ZrCr3Mo3P4 (space group P-6m2); DFT (r2SCAN) (remark: doubtful); atomic volume 14.6 Å³/atom